Computed values

monoclinic In2SSe2 (space group #9) / DFT-PBEsol / atomic volume 27.9 Å³ per atom